Calculated properties

formula	symmetry	theory	remark	energy of mixing from MgSe and ZnSe in the P42/mnm structure [meV/atom]
MgZnSe2	Pmn21	HSE12s	doubtful: it includes the strain energy of another functional's geometry	10.52